Simulation summary

[DFT (PBEsol)] SnCuPd₂ (space group I4/mmm): density of states within about 0.2 eV of the Fermi level = 0.417 states/eV per atom, mean Fermi velocity = 7.148 10⁵ m/s, shear modulus (Hill average) = 45.58 GPa, Young's modulus (Hill average) = 125.4 GPa, elastic constant C11 = 207.9 GPa, elastic constant C12 = 135.5 GPa